DFT-r2SCAN gives Ga3IrNi2Ti3 (#189) a T_C of 62 K, a T_MF of 99 K, a Θ_CW of 99 K and a magnon energy bandwidth of 171 meV. r²SCAN+U predicts that V4Cu9O18Cl2 (#2) has a T_C of 22 K, a T_MF of 87 K, a Θ_CW of -43 K, a magnon energy bandwidth of 60 meV, a magnon stiffness of 57 meV Å² and an exchange stiffness of 0.15 pJ/m. DFT-r2SCAN predicts that Na2Cr2SbS6 (C2/m) has a T_C of 519 K, a T_MF of 908 K, a Θ_CW of 908 K, a magnon energy bandwidth of 286 meV, a magnon stiffness of 193 meV Å² and an exchange stiffness of 1.7 pJ/m. DFT-r2SCAN gives Ba2ScIrO6 (Fm-3m) a T_C of 242 K, a T_MF of 328 K, a Θ_CW of 328 K and a magnon energy bandwidth of 131 meV. r²SCAN+U gives Pb2MnAlO8B2 (#14) a T_C of 26 K, a T_MF of 36 K, a Θ_CW of 36 K, a magnon energy bandwidth of 8.2 meV, a magnon stiffness of 26 meV Å² and an exchange stiffness of 0.24 pJ/m. Experimentally, LiFe5O8 (P4332) has a Curie temperature of 943 K (ordered structure). DFT-r2SCAN gives lithium ferrite (#212) a T_C of 929 K, a T_MF of 1280 K, a Θ_CW of -1310 K, a magnon stiffness of 1190 meV Å² and an exchange stiffness of 16 pJ/m. DFT-r2SCAN predicts that Sc6Sn2As (P-62m) has a T_C of 308 K, a T_MF of 470 K, a Θ_CW of 464 K and a magnon energy bandwidth of 584 meV. r²SCAN+U predicts that GaMnTeO6 (#15) has a T_C of 40 K, a T_MF of 58 K, a Θ_CW of 58 K, a magnon energy bandwidth of 16 meV, a magnon stiffness of 29 meV Å² and an exchange stiffness of 0.48 pJ/m.